At the r2SCAN-L level, orthorhombic Ag3CaGa2 in Cmmm, No. 65 (+1% biaxial strain in the (001) plane) shows a volume of 20 Å³ per atom.
At the DFT (PBEsol) level, tetragonal Cu8Ir in I4/mmm, No. 139 (-0.75% uniaxial strain along [110]) (remark: without LO-TO splitting) shows a highest zone-center phonon of 247 cm⁻¹.
According to rMS-RPBEl, orthorhombic AuPt2Zn in Pmm2, No. 25 has a density of states within about 0.2 eV of the Fermi level of 0.456 states/eV per atom and a mean Fermi velocity of 5.766 10⁵ m/s.
At the HSEsol level, orthorhombic Ag2PdS2 in Cmc21, No. 36 (on the lattice of Na2PdS2) shows a calculated band gap of 0.8 eV.